Computed values

We ran ωB97M-V/SMD//B3LYP-D4 on the aqueous reaction of H₃PO₄ with BF₂-OSi(OH)₃ (a model cluster for borosilicate glass) that breaks the B–O bond (3 further explicit waters, etchant at 1 mol/L, associative path) (remark: this method missed its lab check; no saddle was found, so a constrained structure stands in for it) and found that its electronic energy of the second transition state (B–O bond breaking with hydrogen transfer) with respect to the isolated reactants is -27.4 kJ mol⁻¹.
We ran ωB97M-V/SMD//B3LYP-D4 on the aqueous oxidation of the Si-C bond in Si(OH)F₂-CH₂SiH₃, a cluster model of SiC or SiCO, by the HO₂⁻ anion (3 further explicit waters, etchant at 1 mol/L, multistep oxidation) (remark: this method missed its lab check; probably too high, as this functional overestimates saddles with a long O-O bond) and found that its ΔEel of the second saddle point vs. separated reactants, C-O forms, Si-C breaks and O-O breaks is 33.7 kJ mol⁻¹.
When the aqueous cleavage of the Si-H bond of SiH3-H by OH⁻ with N(CH3)4⁺ (3 further explicit waters, etchant at 1 mol/L, its parts already together, associative path) is calculated with ωB97M-V/SMD//B3LYP-D4 (remark: this method missed its lab check; no saddle was found, so a constrained structure stands in for it), the electronic energy of the second saddle point (Si-H breaking) relative to the separated-reactant asymptote is 20.0 kJ mol⁻¹.
When the aqueous cleavage of the Si-Si bond of SiH3-SiH3 (a cluster model of silicon) by NH3 (3 further explicit waters, etchant at 1 mol/L, direct path with no adduct) is calculated with ωB97M-V/SMD//B3LYP-D4 (remark: this method missed its lab check; no saddle was found, so a constrained structure stands in for it), the ΔEel(TS2, Si–O formation) vs. separated reactants is 91.4 kJ mol⁻¹.
We ran ωB97M-V/SMD//B3LYP-D4 on silicon nitride Si-N scission by OH⁻ with N(CH₃)₄⁺ (aqueous, cluster model Si(NH₂)₃-N(SiH₃)₂) (3 further explicit waters, etchant at 1 mol/L, its parts already together, associative path) (remark: this method missed its lab check; no saddle was found, so a constrained structure stands in for it) and found that its electronic energy of the second saddle point (Si-N breaking) relative to the separated-reactant asymptote is -20.2 kJ mol⁻¹.